First-principles data

With DFT (r2SCAN), we obtain for an O vacancy with added F near the interface of amorphous La2O3 on amorphous SiO2 (6.1 Å into the amorphous La2O3 from interface 1) (remark: one site in one model; a nearby site is lower; a lower state of another sort isn't counted; a lower structure may be missing; not checked against measurements) an E_bind of F (isolated-atom reference, positive = stable against loss of the atom), EF at the amorphous La2O3 VBM of 5.90 eV.

With DFT (r2SCAN), we obtain for a V_As–F pair near the Al2O3/In0.5Ga0.5As(001) heterointerface, cation-terminated substrate (interface 1 (cation-terminated upper (001) face of In0.5Ga0.5As under Al2O3), 2.0 Å into In0.5Ga0.5As) (remark: one site in one model; not checked against measurements) an energy released on binding a free F atom, with the defect in charge state +2 both before and after of 5.65 eV.

With HISS, we obtain for an O vacancy with added F near the interface of SiO2 on Si0.75Ge0.25(001) strained to Si (0.4 Å from interface 1 on the amorphous SiO2 side) (remark: one site in one model; not checked against measurements) an energy released on binding a free F atom, with the defect in charge state +1 both before and after of 7.54 eV, a binding energy relative to an isolated F atom (positive if bound) with the Fermi level at the valence band maximum of Si0.75Ge0.25 of 4.94 eV and an energy gain on capture of a neutral F atom from vacuum (Fermi level at the centre of the Si0.75Ge0.25 gap, positive if exothermic) of 4.36 eV.